* CaCu2(BO3)2 in I-42m: r2SCAN K0 89 GPa
* Rb6AlSb3 in P2_1/m: r2SCAN+rVV10 total magnetic moment per atom 0.00 μ_B/atom
* K2Au3Te3 in R32: r2SCAN shear modulus μ 11 GPa, Young's modulus 29 GPa
* CsTh2Te3 in P4/mmm: r2SCAN K0 49 GPa
* Mn9Al in P4/m: r2SCAN formation energy per atom -0.05 eV/atom
* Ba3PtZrSe3S3 in Cc: r2SCAN shear modulus μ 22 GPa, Young's modulus 56 GPa
* ZnGeTe2 in P3m1: HSE06 calculated E_gap 1.47 eV
* Ca3Th3F16 in P321: r2SCAN+rVV10 formation energy per atom -4.25 eV/atom
* pyrite-type SiO2 in Pa-3: r2SCAN density 4.55 g/cm^3, decomposition energy (negative if stable) 546 meV atom⁻¹, cohesion energy 5.90 eV/atom [measured: SiO2 (amorphous, fused quartz glass): density = 2.2 g/cm³ (293 K); SiO2 (phase not stated): cohesive energy = 424 kcal/mol]
* Cu2SiSeS2 in Cc: HSE06 calculated Eg^dir 2.24 eV, density 4.35 g/cm^3
* K2ZrO2(O2) in Cmcm: an optimally tuned hybrid with spin-orbit coupling calculated E_gap 5.96 eV
* Ti4Au2SiC2 in R3m, (0001) surface: r2SCAN γ_surf 0.85 J/m2